Simulation summary

one Y atom on free-standing monolayer 1T-HfSe2 with two Se vacancies, one in each face and as close as they can be (at its deepest site) was studied in r²SCAN+rVV10 (remark: the spin state depends on the k-mesh), where its Hirshfeld spin moment of Y equals 0.39 μB and its total spin moment M_tot equals 1 μB.